rocksaline MgMoN₂, (0001)-plane biaxial strain: +3% by optB88-vdW → E_strained − E_unstrained 33.96 meV/atom, average in-plane stress (tensile positive) 17.18 GPa
rhombohedral ordered InAs₀.₈Sb₀.₂ (R3m), +1.5% [112̄0] uniaxial strain by r2SCAN → E_strained − E_unstrained 1.293 meV/atom, stress along the uniaxial loading direction (positive for tension) 0.994 GPa